YNi3Al2 in Cmmm
functional: r²SCAN
electron-phonon coupling constant λ: 0.407
electrons' mean free path at 300 K: 6.535 nm

AlZnIrTi in F-43m, #216
functional: AK13
hole mass (harmonic mean over directions): 0.667 m_e

MoTaB2 in Amm2, #38
functional: r²SCAN
calculated band gap: 0.00 eV

CuAl in Cm, #8
functional: HSE12s+SOC
density of states within about 0.2 eV of the Fermi level: 0.182 states/eV per atom